{"compound": "Ag2CuPTe4", "space_group": "I-4", "method": "HSE06 with spin-orbit coupling", "HSE06 VBM valley splitting [meV]": 0.000, "difference between the minimum direct gap and the fundamental gap (HSE06+SOC) [eV]": 0.02}
{"compound": "ordered In0.75Al0.25As", "space_group": "P-43m", "method": "HSE06 with spin-orbit coupling", "HSE06 VBM valley splitting [meV]": 0.000, "difference between the minimum direct gap and the fundamental gap (HSE06+SOC) [eV]": 0.00}